CH2C(C)C* on Ru(10-15)
functional: optB88-vdW//rev-vdW-DF2
remark: the same calculation in rev-vdW-DF2 missed its lab check
reaction energy of formation from gaseous CH4 and gaseous H2: 4.04 eV